Compound  Symmetry  System  Theory  Remark  Result
K2AgCoH6  P-3m1  neutral potassium vacancy defect, 30-atom supercell, referenced to the pure elements  PBEsol  -  ΔEf 2.73 eV
Sc6Ga2N  Fm-3m  -  HSE06  -  density of states N(E) averaged over approximately EF ± 0.2 eV 0.764 states/eV per atom
Al3B2As5  R3m  (11-20) surface, 5.6 Å film  rev-vdW-DF2  -  valence band maximum below the vacuum level 4.36 eV
CuZnBi  F-43m  Te substituting for Bi, 25% Te  HSE06  doubtful  density of states N(E) averaged over approximately EF ± 0.4 eV 0.220 states/eV per atom
Ba3InSe4Cl  I4/mcm  neutral barium vacancy defect (9-fold site), 36 atoms per supercell  HSE06  -  theoretical largest eigenvalue gap in the neighborhood of the Fermi level 2.945 eV; maximum site-projected spin moment 0.154 μB
cinnabar CdTe  P3121  Ni substituting for Cd, 16.7% Ni  PBEsol+DMFT  -  largest paramagnetic-state d-shell local moment at long times 0.673 μB; largest unscreened (instantaneous) d-shell local moment 1.059 μB
L21 MnFe2Ge(110) surface  -  slab thickness = 4.0 Å  LDA  -  density of states N(E) averaged over approximately EF ± 0.2 eV 0.889 states/eV per atom; degree of spin polarisation around EF -41.11 %; maximum site-projected spin moment 4.094 μB
BPSe4(100) surface  I-4  slab thickness = 11.2 Å  PBEsol  -  CBM depth below vacuum 4.19 eV